| Formula | System | Method | Remark | Result |
|---|---|---|---|---|
| o-Hf0.5Zr0.5O2 (Pca2₁, polar) | ε = +3% (biaxial), (101) film, Hf16Zr16O64 SQS supercell, uniform P reversal, spacer and polar layers trading places | PBEsol | not checked against measurements | ½ΔP on switching, c-axis component 43.8 μC/cm2 |
| wurtzite AlN with 33.3% Y on the cation sublattice | (0001) thin film, in-plane biaxial strain -3%, one Al32Y16N48 quasirandom supercell, homogeneous ferroelectric switching along the path through the planar h-BN-like configuration | PBEsol | - | ½ΔP on switching, c-axis component 122.4 μC/cm2 |
| wurtzite-type AlN with yttrium on 8.33% of the cation sites, filling adjoining basal planes sequentially | Al44Y4N48 cell at zero stress, uniform ferroelectric switching through the h-BN-like structure | r²SCAN | - | ½ΔP on switching, c-axis component 128.9 μC/cm2 |
| wurtzite BeO with Zn on 8.33% of the cation sites | stress-free, one quasi-random Be44Zn4O48 cell, uniform polarization reversal through the layered hexagonal structure | r2SCAN+rVV10 | - | ½ΔP on switching, c-axis component 119.6 μC/cm2; mean anion travel with respect to the cation sublattice 1.082 Å; effective charge of an anion over its travel -1.98 e |
| wurtzite ZnO doped with Sc (12.5% of cation sites), charge-compensated by cation vacancies (6.25% of cation sites) | fully relaxed, one Zn39Sc6O48 SQS, uniform switching through the layered hexagonal (P6_3/mmc) structure | PBEsol | - | ½ΔP on switching, c-axis component 69.6 μC/cm2 |